reaction Al(CH3)2* + Ti(CH3)Cl3* → Al(CH3)2Cl* + Ti(CH3)Cl2* on the Al-terminated Al3Ti(110) surface
functional: rev-vdW-DF2
remark: further bonds break past the saddle
r(Ti···Cl) of the scissile bond in the transition structure: 3.35 Å
length of the forming Al-Cl bond in the transition state: 2.38 Å
magnitude of the imaginary frequency at the transition state in the rigid-slab approximation: 34 cm-1
Bader charge on the adsorbate in the transition state (net): -2.06 e
zero-point energy contribution to the forward activation barrier: 0.00 eV